{"compound": "tetragonal HfTa2Fe", "space_group": "P4/mmm", "method": "PET-OMat-S (machine-learned potential)", "lowest q = 0 optical phonon frequency ν_opt (minus sign if imaginary) [cm-1]": 90.08}
{"compound": "orthorhombic HfZrTi2O8", "space_group": "Pmm2", "method": "DFT-PBEsol", "atomic volume [A^3/atom]": 12.7}
{"compound": "cubic Li2AgGe", "space_group": "Fm-3m", "method": "DFT-PBEsol", "C44 [GPa]": 53.02, "Poisson's ratio (Voigt–Reuss–Hill average)": 0.346}
{"compound": "rhombohedral ReSTe", "space_group": "R3m", "system": "keeping the WSTe lattice", "method": "PBE+D3(BJ)", "average nearest-neighbor distance [angstrom]": 2.511, "mean distance between the rhenium site and the 3 closest atoms [angstrom]": 2.359}